{"formula": "Mg2Ag3Ga", "sg": "Cmmm", "case": "(001) surface", "xc": "r2SCAN meta-GGA", "E_surf [J/m²]": 0.77}
{"formula": "MgZnO2", "sg": "Pna2_1", "xc": "r2SCAN+rVV10", "magnetic moment per atom [μ_B/atom]": 0.00}
{"formula": "behierite (TaBO4)", "case": "ion: F, by: interstitial, charge: -1, directions: 1", "xc": "a search for hops corrected in HSE06 (with a learned potential, which alone relaxed some or all structures)", "migration barrier for interstitial F⁻ along the easiest path, by HSE06 [eV]": 0.30}
{"formula": "WO3", "sg": "I-42d", "xc": "HSEsol", "magnetic moment per atom [μ_B/atom]": 0.00}
{"formula": "MoSi2-type Au2Al", "case": "(213) surface", "xc": "DFT (PBEsol)", "workfunction [eV]": 4.79}
{"formula": "LiNi16IrO18", "sg": "P312", "xc": "r2SCAN+U", "bulk modulus B [GPa]": 205}
{"formula": "Pd6HgAl", "sg": "Fm-3m", "xc": "r2SCAN meta-GGA", "magnetic moment per atom [μ_B/atom]": 0.00}
{"formula": "TlAlS2", "sg": "I4/mcm", "xc": "r2SCAN meta-GGA", "computed minimum direct band gap [eV]": 1.13}
{"formula": "Zn2PtO4", "sg": "P4_122", "xc": "r2SCAN meta-GGA", "bulk modulus B [GPa]": 179}
{"formula": "Li2MgMn3O8", "sg": "P4332", "xc": "HSE06 hybrid DFT", "computed minimum direct band gap [eV]": 4.00}
{"formula": "NdCuO3", "sg": "R-3c", "xc": "r2SCAN+U", "density [g/cm3]": 7.58, "E_hull (compound itself excluded from the hull) [meV per atom]": 38}
{"formula": "LiCd2AlTe4", "sg": "I-42m", "case": "(110) surface", "xc": "HSE06, as a correction to r2SCAN+rVV10", "remark": "about 0.4 eV less on a face of like energy", "HSE06 ionisation potential (IP) for the lowest-energy facet [eV]": 6.01, "EA (HSE06) [eV]": 3.38}
{"formula": "Ti4Hg2C3", "sg": "P-3m1", "xc": "r2SCAN meta-GGA", "E_f [eV per atom]": -0.76}
{"formula": "δ-FeAl3Si2", "sg": "Pbcn", "case": "(100) surface, treated as non-magnetic", "xc": "r2SCAN meta-GGA", "workfunction [eV]": 4.62}
{"formula": "Tl3AsO3", "sg": "R3m", "xc": "HSE06 with spin-orbit coupling where it matters, at 300 K", "valence-band DOS effective mass m_d* from HSE06 [m₀]": 4.66}
{"formula": "Ti25Mo5N29", "sg": "P4", "xc": "r2SCAN meta-GGA", "bulk modulus B [GPa]": 300}
{"formula": "YCuTh2O5S", "sg": "P4/nmm", "xc": "the study of doping limits (r2SCAN, against HSE06's band edges)", "E_pin(p-type) − E_VBM [eV]": 0.40}
{"formula": "Zr3AlC", "sg": "Pm-3m", "xc": "r2SCAN meta-GGA", "bulk modulus B [GPa]": 142}
{"formula": "HoZnPO", "sg": "P63mc", "xc": "r2SCAN meta-GGA", "V/N [Å³/atom]": 16.2}
{"formula": "Lu21In6HfN28", "sg": "R-3", "case": "(01-12) surface", "xc": "r2SCAN meta-GGA", "E_surf [J/m²]": 1.75}
{"formula": "AlVSi7O18", "sg": "P1", "xc": "derived from HSE06, and from the study of self-trapping (r2SCAN+rVV10, with the carrier's self-interaction removed), with any spin-orbit correction", "computed conduction band minimum relative to the small hole polaron level, with any spin-orbit correction to E_g [eV]": 2.89}
{"formula": "C12As4N12BrF31", "sg": "P1", "case": "(011) surface", "xc": "r2SCAN+rVV10", "E_surf [J/m²]": 0.11}
{"formula": "LiMgRuIrSi2", "sg": "P2221", "xc": "r2SCAN meta-GGA", "V/N [Å³/atom]": 16.5}
{"formula": "RaPd5", "sg": "P6/mmm", "xc": "r2SCAN meta-GGA", "shear modulus [GPa]": 37, "elastic modulus [GPa]": 100}
{"formula": "W8Sb16O47S", "sg": "P1", "xc": "r2SCANh", "computed E_gap with SO coupling [eV]": 1.99, "E_hull (compound itself excluded from the hull) [meV per atom]": 18}
{"formula": "Ti4IrSe8", "sg": "P-3m1", "xc": "r2SCAN meta-GGA", "largest local moment [μ_B]": 0.27, "J_s [T]": 0.02, "Fermi-level spin polarization magnitude [%]": 7, "min(E_non-FM) − E_FM [meV per magnetic atom]": 5}
{"formula": "KTiON", "sg": "Pbca", "xc": "r2SCAN meta-GGA", "magnetic moment per atom [μ_B/atom]": 0.00}
{"formula": "LiSr2Mg2ScN4", "sg": "P21/m", "xc": "r2SCAN meta-GGA", "V/N [Å³/atom]": 14.5}
{"formula": "Ag5Pd2In5(SO4)12", "sg": "P2/m", "xc": "HSE06 hybrid DFT", "remark": "the magnetic order is undecided", "magnetic moment per atom [μ_B/atom]": 0.00}
{"formula": "CsK7", "sg": "Fm-3m", "xc": "r2SCAN meta-GGA", "V/N [Å³/atom]": 81.9}
{"formula": "ScGa2Al", "sg": "P-3m1", "case": "(0001) surface", "xc": "r2SCAN meta-GGA", "E_surf [J/m²]": 1.01}
{"formula": "BiInO3", "sg": "I4/m", "xc": "r2SCAN meta-GGA", "density [g/cm3]": 7.14, "E_hull (compound itself excluded from the hull) [meV per atom]": 161, "cohesive energy per atom [eV per atom]": 4.05}